First-principles data

According to DFT-PBEsol, Ga2Al2BP5 (R3m) (+1% equibiaxial strain in (10-10)) (remark: doubtful) has a static k value of 11.6.

According to DFT (r2SCAN), HgGa2S2Se2 (C2) (at p = 2 GPa) has a static k value of 11.5.

At the DFT (r2SCAN) level, CdSbS2Br (C2/m) shows a static k value of 34.6.

According to DFT (r2SCAN), ordered LiCl0.5Br0.5 (P-4m2) (at p = 2 GPa) has a static k value of 4.2.

At the DFT (r2SCAN) level, Li2SrSnTe2Se2 (Fmm2) shows a static k value of 12.4.

At the DFT (r2SCAN) level, ordered ZnAl0.5In1.5O4 (R-3m) shows a static k value of 11.0.

According to DFT-PBEsol, KNa2ZnH5 (Immm) (-1.5% biaxial strain in the (001) plane, other dimensions held) has a static k value of 13.5.

According to DFT (r2SCAN), KBe2BO3F2 (R32) (under biaxial strain of -2.25% in the (10-10) plane, other dimensions fixed) has a static k value of 4.9.